Computed values

We ran r2SCAN molecular dynamics on the recoil ejection of SiF from the surface of F-Si(111) with one Si-F bond on each topmost Si atom (entire SiF fragment knocked perpendicularly away from the surface, initially held by 3 Si–Si bonds with its Si atom 1.61 Å lower than the highest atom, lateral cell area 1.15 nm², 0 K) (remark: this method missed its lab check on differences between elements' cohesive energies; the threshold for a recoil of one of its atoms alone could be quite different) and found that its threshold recoil energy is 7.25 eV and its ratio of the threshold recoil energy to the frozen-atom removal energy is 1.19.